1. Ca$_{2}$MnIr$_{3}$ (R-3m): r2SCAN meta-GGA D$_{calc}$ 11.05 g/cm³, E$_{hull}$ (compound itself excluded from the hull) -31 meV per atom, cohesive energy per atom 5.29 eV atom⁻¹, density of states at the Fermi energy 0.75 per eV per atom
2. La$_{5}$SiTe$_{4}$ (I4/m): r2SCAN meta-GGA D$_{calc}$ 6.08 g/cm³, E$_{hull}$ (compound itself excluded from the hull) 9 meV per atom, cohesive energy per atom 5.03 eV atom⁻¹, density of states at the Fermi energy 0.56 per eV per atom
3. NpRh$_{4}$Zn$_{3}$ (P4/mmm): r2SCAN meta-GGA D$_{calc}$ 11.80 g/cm³, E$_{hull}$ (compound itself excluded from the hull) 0 meV per atom, cohesive energy per atom 4.37 eV atom⁻¹, density of states at the Fermi energy 0.54 per eV per atom
4. Nb5AlSn2 (I4/mcm): r2SCAN meta-GGA D$_{calc}$ 8.19 g/cm³, E$_{hull}$ (compound itself excluded from the hull) -29 meV per atom, cohesive energy per atom 5.57 eV atom⁻¹, density of states at the Fermi energy 0.57 per eV per atom
5. Hf$_{6}$CN$_{2}$ (P-31m): r2SCAN meta-GGA D$_{calc}$ 12.98 g/cm³, E$_{hull}$ (compound itself excluded from the hull) 19 meV per atom, cohesive energy per atom 7.31 eV atom⁻¹, density of states at the Fermi energy 0.81 per eV per atom
6. YMgTl (P-62m): r2SCAN meta-GGA D$_{calc}$ 6.96 g/cm³, E$_{hull}$ (compound itself excluded from the hull) -128 meV per atom, cohesive energy per atom 3.10 eV atom⁻¹, density of states at the Fermi energy 0.10 per eV per atom
7. YCu$_{2}$ScTe$_{4}$ (P2/m): r2SCAN meta-GGA D$_{calc}$ 5.86 g/cm³, E$_{hull}$ (compound itself excluded from the hull) 27 meV per atom, cohesive energy per atom 4.11 eV atom⁻¹
8. boron nitride (F-43m): r2SCAN meta-GGA D$_{calc}$ 3.50 g/cm³, E$_{hull}$ (compound itself excluded from the hull) 72 meV per atom; vs measured: density 3.49 g/cm³ (zincblende, ceramic, sintered compact)
9. La$_{5}$Te$_{4}$Br (R-3m): r2SCAN+rVV10 D$_{calc}$ 6.55 g/cm³, E$_{hull}$ (compound itself excluded from the hull) 27 meV per atom, cohesive energy per atom 5.03 eV atom⁻¹, density of states at the Fermi energy 0.67 per eV per atom
10. V$_{2}$Ni (P4$_{2}$/mnm): r2SCAN meta-GGA D$_{calc}$ 7.29 g/cm³, E$_{hull}$ (compound itself excluded from the hull) 2 meV per atom, cohesive energy per atom 4.85 eV atom⁻¹, density of states at the Fermi energy 1.03 per eV per atom
11. CoIn$_{6}$O$_{12}$ (R-3): r2SCAN meta-GGA D$_{calc}$ 6.94 g/cm³, E$_{hull}$ (compound itself excluded from the hull) 137 meV per atom, cohesive energy per atom 4.30 eV atom⁻¹
12. ScHf (Pmma): r2SCAN meta-GGA D$_{calc}$ 8.01 g/cm³, cohesive energy per atom 5.15 eV atom⁻¹, density of states at the Fermi energy 1.281 per eV per atom
13. VFe6Ge (P4/mmm): r2SCAN meta-GGA D$_{calc}$ 7.92 g/cm³, E$_{hull}$ (compound itself excluded from the hull) 48 meV per atom, cohesive energy per atom 4.64 eV atom⁻¹, density of states at the Fermi energy 0.78 per eV per atom
14. TbCoSi$_{3}$ (I4mm): r2SCAN meta-GGA D$_{calc}$ 6.48 g/cm³, E$_{hull}$ (compound itself excluded from the hull) -7 meV per atom, density of states at the Fermi energy 0.29 per eV per atom
15. monoclinic trirutile CrTa$_{2}$O$_{6}$: r2SCAN+U D$_{calc}$ 8.10 g/cm³, E$_{hull}$ (compound itself excluded from the hull) 22 meV per atom
16. Bi2Si3O9 (P63/m): r2SCAN+rVV10 D$_{calc}$ 5.68 g/cm³, E$_{hull}$ (compound itself excluded from the hull) 3 meV per atom, cohesive energy per atom 5.72 eV atom⁻¹
17. InGeTe$_{3}$ (R-3): r2SCAN meta-GGA D$_{calc}$ 5.66 g/cm³, E$_{hull}$ (compound itself excluded from the hull) -23 meV per atom, cohesive energy per atom 2.90 eV atom⁻¹
18. inverse trirutile Cr$_{2}$TeO$_{6}$: r2SCAN+U D$_{calc}$ 5.79 g/cm³, E$_{hull}$ (compound itself excluded from the hull) -124 meV per atom
19. Ru$_{3}$SnC (Pm-3m): r2SCAN meta-GGA D$_{calc}$ 10.71 g/cm³, cohesive energy per atom 5.88 eV atom⁻¹, density of states at the Fermi energy 0.26 per eV per atom
20. Mg2IrAl (P63/mmc): r2SCAN meta-GGA D$_{calc}$ 6.39 g/cm³, E$_{hull}$ (compound itself excluded from the hull) -27 meV per atom, cohesive energy per atom 4.10 eV atom⁻¹, density of states at the Fermi energy 0.58 per eV per atom
21. Yb$_{3}$Pd$_{4}$Ge$_{4}$ (Immm): r2SCAN meta-GGA D$_{calc}$ 10.07 g/cm³, E$_{hull}$ (compound itself excluded from the hull) 7 meV per atom, cohesive energy per atom 4.30 eV atom⁻¹, density of states at the Fermi energy 1.06 per eV per atom
22. Hf2CN (R-3m): r2SCAN meta-GGA D$_{calc}$ 13.20 g/cm³, E$_{hull}$ (compound itself excluded from the hull) 9 meV per atom, cohesive energy per atom 7.90 eV atom⁻¹, density of states at the Fermi energy 0.22 per eV per atom
23. Co2Al3 (I4/mmm): r2SCAN meta-GGA D$_{calc}$ 5.42 g/cm³, E$_{hull}$ (compound itself excluded from the hull) 19 meV per atom, cohesive energy per atom 4.50 eV atom⁻¹, density of states at the Fermi energy 0.24 per eV per atom
24. GdZn (Pm-3m): r2SCAN meta-GGA D$_{calc}$ 8.03 g/cm³, E$_{hull}$ (compound itself excluded from the hull) -13 meV per atom, cohesive energy per atom 3.09 eV atom⁻¹, density of states at the Fermi energy 0.62 per eV per atom; vs measured: density 7.923 g/cm³ (CsCl type, powder, 302 K, X-ray diffraction)
25. Co$_{2}$CuSi$_{4}$ (R-3m): r2SCAN meta-GGA D$_{calc}$ 5.91 g/cm³, cohesive energy per atom 4.71 eV atom⁻¹, density of states at the Fermi energy 0.208 per eV per atom
26. Ag$_{2}$BeSnS$_{4}$ (I-4): r2SCAN meta-GGA D$_{calc}$ 4.61 g/cm³, E$_{hull}$ (compound itself excluded from the hull) 2 meV per atom, cohesive energy per atom 3.61 eV atom⁻¹
27. Na5Cu3HAs4O16 (P-1): r2SCAN+U D$_{calc}$ 4.00 g/cm³, E$_{hull}$ (compound itself excluded from the hull) -14 meV per atom
28. CdGaPS (P3m1): r2SCAN meta-GGA D$_{calc}$ 4.53 g/cm³, E$_{hull}$ (compound itself excluded from the hull) 41 meV per atom, cohesive energy per atom 3.18 eV atom⁻¹
29. SrCu5P2 (Immm): r2SCAN meta-GGA D$_{calc}$ 6.48 g/cm³, E$_{hull}$ (compound itself excluded from the hull) 57 meV per atom, cohesive energy per atom 3.87 eV atom⁻¹, density of states at the Fermi energy 0.29 per eV per atom
30. EuIr$_{2}$P$_{2}$ (P3$_{2}$21): r2SCAN meta-GGA D$_{calc}$ 10.90 g/cm³, E$_{hull}$ (compound itself excluded from the hull) -49 meV per atom, cohesive energy per atom 5.73 eV atom⁻¹
31. σ-Nb$_{2}$Al: r2SCAN meta-GGA D$_{calc}$ 6.89 g/cm³, E$_{hull}$ (compound itself excluded from the hull) -58 meV per atom, cohesive energy per atom 5.83 eV atom⁻¹, density of states at the Fermi energy 0.61 per eV per atom; vs measured: density 6.87 g/cm³
32. Pd8CuGe2 (Immm): r2SCAN meta-GGA D$_{calc}$ 10.80 g/cm³, E$_{hull}$ (compound itself excluded from the hull) 27 meV per atom, cohesive energy per atom 4.36 eV atom⁻¹, density of states at the Fermi energy 0.39 per eV per atom